Calculated properties

CsGaBr4 [Pnma], (100) surface, 12.2 Å film
functional: r2SCAN meta-GGA
CBM depth below vacuum: 3.0 eV

InAl₂P₂Sb [Imm2], (010) surface, 12.4 Å thick film
functional: PBEsol+D3(BJ)
calculated VBM–CBM gap: 0.2 eV

MgRuNiGa [F-43m], neutral nickel-on-gallium antisite, 32-site supercell
functional: vdW-DF-cx
near-Fermi-level density of states (DOS, window half-width ≈ 0.4 eV): 0.605 states/eV per atom

VPd₃Cu₂, (101) thin film, ~13 Å thick ({301} of the parent tetragonal lattice)
functional: r2SCAN meta-GGA
calculated VBM–CBM gap: 0.0 eV

In3Te [P4/mmm], (110) surface, 11.1 Å film
functional: HSE06 hybrid DFT
remark: doubtful
near-Fermi-level density of states (DOS, window half-width ≈ 0.2 eV): 0.280 states/eV per atom

CrAg₈ [I4/mmm], neutral silver monovacancy (next to 10 Ag and 2 Cr), in the chromium-rich limit, using a cell of 27 atoms
functional: r2SCAN meta-GGA
defect formation energy: 1.0 eV

Al2Se5 [C2/m], sheet, 2 layers
functional: rVV10
energy of cleavage: 0.4 J m⁻²

Ca₁₂Sn₂SiGeO₄ [Pmm2]
functional: r2SCAN meta-GGA
E_f: -1.8 eV per atom

CaMg3Cu3 [P63/m]
functional: SG4
near-Fermi-level density of states (DOS, window half-width ≈ 0.4 eV): 0.375 states/eV per atom

plattnerite (lead dioxide), carbon at the oxygen position, 12.5% C doping
functional: r2SCAN meta-GGA
a-axis lattice constant: 5.072 angstrom
c lattice constant: 3.443 angstrom
mean dopant–neighbour distance over the 3 closest atoms: 2.287 angstrom
relative change in volume per atom: 4.662 %

Ag₂AsOF₅ [Imm2], nitrogen at the oxygen position, substituted fraction x = 1/4
functional: HSE06 hybrid DFT
a-axis lattice constant: 6.337 angstrom
length of lattice vector b: 7.819 angstrom
c lattice constant: 6.606 angstrom
average distance from the impurity site to its closest neighbour: 1.816 angstrom
relative change in volume per atom: 0.747 %

Zr₂VN₂ [C2/m]
functional: PBEsol+DMFT
calculated VBM–CBM gap: 0.0 eV

Mg₃Zr [P6₃/mmc], neutral zirconium monovacancy, 24-site supercell
functional: DFT (PBEsol)
near-Fermi-level density of states (DOS, window half-width ≈ 0.4 eV): 0.736 states/eV per atom

Ti₂VC₃ [I4/mmm], nitrogen at the carbon position (next to 5 Ti and 1 V), 16.7% N doping
functional: DFT (PBEsol)
near-Fermi-level density of states (DOS, window half-width ≈ 0.4 eV): 0.390 states/eV per atom

CaGa₂Sn [Pnma], bismuth at the tin position, substituted fraction x = 1/8
functional: HSE06 hybrid DFT
remark: doubtful
near-Fermi-level density of states (DOS, window half-width ≈ 0.4 eV): 0.225 states/eV per atom

TaPd₃ [Pmmn], (100) surface, 9.1 Å thick film
functional: rev-vdW-DF2
near-Fermi-level density of states (DOS, window half-width ≈ 0.2 eV): 0.706 states/eV per atom